compound, space group, system, method, remark, result
Ru(0001)/w-AlN(0001)/Ru(0001) junction in short circuit, -, "10 cation planes thick, hcp Ru strained to fit the film, abrupt single-domain model", r2SCAN+rVV10, this method missed its lab check; sensitive to the k-mesh; includes any change in the interface's bonding, "n-type Schottky barrier for P away from the electrode relative to P toward it -0.18 eV; ΔφBn on switching P from pointing toward the electrode to pointing away from it, scaled to the thick-film limit -0.17 eV; effective interfacial screening length -0.006 Å"
ion-pair process e⁻ + GaH(OH2) → [GaH]⁻ + [H2O]⁺ + e⁻ (gas phase), -, -, B2GP-PLYP-D3(BJ)//ωB97X-D3(BJ), not checked against measurements, thermodynamic threshold energy at 0 K 12.67 eV
complex of Ti(C2H5)I3 with Zn(C2H5)I formed when TiI4 and Zn(C2H5)2 exchange ligands in the gas phase, -, spin-zero state, r2SCAN-D4//ωB97X-D3(BJ), not checked against measurements, "enthalpy minus the summed enthalpies of the isolated reactants, all at 298 K -52.8 kJ mol⁻¹"
the reaction SiCl3* → SiCl2* + Cl* on Si-terminated MnP-type RhSi(011) (axes b < a < c), -, -, harmonic transition-state theory on RPBE//rev-vdW-DF2, "no saddle, as the path falls straight to the products", "log10 of the forward rate constant in s⁻¹ at 200 °C 13.0; log10 of the forward rate constant in s⁻¹ at 300 °C 13.1; log10 of the forward rate constant in s⁻¹ at 400 °C 13.1; log10(k_rev/s⁻¹) at 300 °C, per site at unit coverages 5.8"
"the gas-phase dissociative ionization e⁻ + 1,2,4,5-C6H2F4 → C6HF4 (SMILES Fc1[c]c(F)c(F)cc1F) + H⁺ + 2 e⁻", -, "parent molecule: 1,2,4,5-tetrafluorobenzene", ωB97M-V//ωB97X-D3(BJ), -, thermodynamic threshold energy at 0 K 18.53 eV
"vacancy-compensated Lu-doped HfO2 (monoclinic, P21/c) with 12.5% Lu on cation sites and 3.12% vacancies on O sites", -, "fully relaxed Hf28Lu4O62 supercell, one special quasi-random structure", HSE06, not checked against measurements, ε∞ (mean) 4.14
cubic GaSb, F-43m, "He in an interstitial site at the coherent twin boundary with (111) twin plane, rotational twin, charge state 0", r2SCAN, -, "Q_Bader(He), lowest-energy fault site -0.06 e; shortest interatomic distance from He at its lowest-energy position in the fault 2.809 Å; Bader charge on He in the bulk-like region far from the fault -0.07 e; distance between He and its closest neighboring atom, far from the fault 2.696 Å; defect relaxation volume away from the fault, in the bulk-like region 4.4 Å³"
gaseous tetraethyltin (SnEt4), -, "Sn atom (bonded to 4 C), free molecule", HSE06 ΔSCF on r2SCAN+rVV10 geometries, -, core-level Sn 3d5/2 binding-energy shift (relative to Sn bonded to 4 C in gaseous SnMe4) -0.46 eV
reaction 1/2 [NiCl2]2(g) + 2 SiH2I2(g) → NiSi(s) + SiCl2(g) + 2 H2(g) + 2 I2(g), -, -, ωB97M-V with measured sublimation enthalpies and rev-vdW-DF2's formation energy of the solid, this method missed its lab check, ΔH_rxn(298 K) 1.05 eV
a-InGaZnO4 at a low density of 4.75 g/cm³, -, "H atom (neighbours Ga at 1.54 Å (which has 3 O); nearest O at 2.62 and 2.85 Å) at an O vacancy holding one H (charge -1; as H on metal; the missing O was bonded to 1 In, 1 Ga and 1 Zn; nearest metals In at 1.7 Å, Zn at 1.8 Å, Ga at 2.3 Å, In at 3.7 Å and In at 4.2 Å)", r2SCAN, "such values missed their lab check, which had only other elements; a learned potential made the glass; metals trap two of the electrons, and in HSE06 such forms are almost never as stable as charge +1", NQCC C_Q for ²H 0.078 MHz; ηQ 0.06
zircon-type HfSiO4, -, point defect C_Si, r2SCAN, this charge state isn't settled, "net atomic charge of C from Bader analysis, defect charge state +2 2.36 e; net atomic charge of C from Bader analysis, defect charge state +1 2.36 e"
reaction Al(CH3)3* + CuI* → Al(CH3)3I* + Cu* on the Al-terminated θ-CuAl2(001) surface, -, -, harmonic transition-state theory on r2SCAN+rVV10//rev-vdW-DF2, "the same calculation in rev-vdW-DF2 missed its lab check on barriers; only an estimate, as no saddle converged; further bonds break past the saddle", "log₁₀(k1/s⁻¹), forward step, per site with θ = 1 for each adsorbed reactant, T = 200 °C 2.5; log₁₀(k1/s⁻¹), forward step, per site with θ = 1 for each adsorbed reactant, T = 300 °C 4.0; log₁₀(k1/s⁻¹), forward step, per site with θ = 1 for each adsorbed reactant, T = 400 °C 5.1"